Calculated properties

Task: estimate the DFT-r2SCAN result for ScRu6P4 (10-10) (space group P-6m2, #187) (top layer 2 P, then Ru).
Answer: work function Φ 5.14 eV

Task: estimate the r2SCAN+rVV10 result for a dilute solid solution of copper in β-HgS (remark: it replaces Hg; with a chemical potential of -0.4 eV for the replaced atom).
Answer: ΔH_sol (elemental solute reference) -0.09 eV

Task: estimate the r2SCAN with HSE06 band edges result for an O vacancy (V_O) in LaSbO4 (space group P21/c, #14) (4e Wyckoff site, (x, y, z) = (0.09, 0.12, 0.33)) (remark: further charges may be stable).
Answer: (0/2+) level relative to the valence band maximum 2.43 eV and (0/2+) level's depth below the conduction band minimum 2.53 eV

Q: What does DFT-r2SCAN give for migration of the Sn interstitial in ordered Si0.5Ge0.5 (ordered zinc-blende, neutral)?
A: The activation energy for 3D migration is 1.19 eV.

Task: estimate the r2SCAN with HSE06 band edges result for Si vacancy in InSiO3 (space group P-31m) (remark: further charges may be stable).
Answer: unpaired electron count at charge +1 5, unpaired electron count at charge 0 4, unpaired electron count at charge -1 3, unpaired electron count at charge -2 2, unpaired electron count at charge -3 1 and unpaired electron count at charge -4 0.00

Q: What does r2SCAN+rVV10 give for a random alloy of CuIn0.1Al0.9Te2 (space group I-42d)?
A: The mean atomic volume is 27.3 A^3/atom.

Q: What does DFT-HSE06 give for a Sc vacancy (V_Sc) in Sc3In3ZrSe8 (space group R-3m, #166) (remark: further charges may be stable)?
A: The acceptor ionization energy (-/0) is 0.00 eV, the (-/0) level's depth below the conduction band minimum is 0.29 eV, the (2-/-) level relative to the valence band maximum is 0.01 eV, the (2-/-) level's depth below the conduction band minimum is 0.28 eV, the (3-/2-) level relative to the valence band maximum is 0.03 eV and the (3-/2-) level's depth below the conduction band minimum is 0.26 eV.

Task: estimate the DFT-r2SCAN result for D03 Fe3Si (1 1 0) (top layer Fe3Si, then Fe3Si).
Answer: surface energy 2.13 J/m^2

Q: What does DFT-HSE06 give for the Cl–vacancy complex (Cl_Se–V_Se) in ZnSe (remark: the host may rearrange around Cl_Se–v_Se(+1))?
A: The association energy (isolated defects minus complex) for Cl_Se• + V_Se× ⇌ (Cl_Se–V_Se)• is 0.27 eV.

Task: estimate the r2SCAN+U result for thortveitite-type Mn2As2O7 (1 1 0) (top layer 2 O, then Mn, from the bulk band edges).
Answer: ionization energy 6.33 eV

Task: estimate the r2SCAN+rVV10 with HSE06 band edges result for Tl vacancy in C6H3Cl2OTl (space group P21/c) (in equilibrium with the phases into which the crystal would decompose) (remark: further charges may be stable).
Answer: formation energy E_f of the defect with charge 0 for a Fermi level at the top of the valence band 0.04 eV and formation energy E_f of the defect with charge -1 for a Fermi level at the top of the valence band 1.23 eV

Q: What does DFT-HSE06 give for a Ge-on-Al substitution (Ge_Al) in corundum (Al2O3) (remark: some electrons of Ge_Al(-3) may be the host's own)?
A: The (3-/-) level relative to the valence band maximum is 7.79 eV and the (3-/-) level's depth below the conduction band minimum is 0.31 eV.